Simulation summary

DFT-r2SCAN gives pentatungsten trisilicide (#140) (W5Si3-type structure, in tension along [001], other stresses relaxed) (remark: not checked against measurements; approximate; only a few wavevectors were tested) a true stress at the first instability (an elastic one) of 15.5 GPa and an engineering tensile strain at the first instability of 5.9 %.
DFT-r2SCAN predicts that ruthenium (#225) (under a constant hydrostatic pressure of 4 GPa, in tension along [111], other stresses relaxed, stress and strain counted from the hydrostatic state) (remark: not checked against measurements; approximate; only a few wavevectors were tested) has a true stress at the first instability (by a soft phonon) of 21.5 GPa and an engineering tensile strain at the first instability of 3.8 %.
DFT-r2SCAN predicts that zirconium trialuminide (#139) (D023 structure, in tension along [001], other stresses relaxed) (remark: not checked against measurements; approximate; only a few wavevectors were tested) has a true stress at the first instability (by a soft phonon) of 20.4 GPa and an engineering tensile strain at the first instability of 14.5 %.
DFT-r2SCAN predicts that titanium aluminide (#123) (L10 structure, in compression along [001], other stresses relaxed) (remark: not checked against measurements; approximate; only a few wavevectors were tested) has a true stress at the first instability (by a soft phonon) of 9.24 GPa and an engineering compressive strain at the first instability of 10.8 %.
DFT-r2SCAN gives NbAl3 (I4/mmm) (D022 structure, under a constant hydrostatic pressure of 8 GPa, in tension along [100], other stresses relaxed, stress and strain counted from the hydrostatic state) (remark: not checked against measurements; approximate; only a few wavevectors were tested) a true stress at the first instability (by a soft phonon) of 27.9 GPa and an engineering tensile strain at the first instability of 14.4 %.
DFT-r2SCAN gives ruthenium monosilicide (#221) (under a constant hydrostatic pressure of 4 GPa, in tension along [100], other stresses relaxed, stress and strain counted from the hydrostatic state) (remark: not checked against measurements; approximate; only a few wavevectors were tested) a true stress at the first instability (by a soft phonon) of 29.5 GPa and an engineering tensile strain at the first instability of 8.7 %.